orthorhombic bismuth niobate (space group Cmc2₁) / DFT-r2SCAN / longest distance from Bi to its first shell of neighbours: 2.791 Å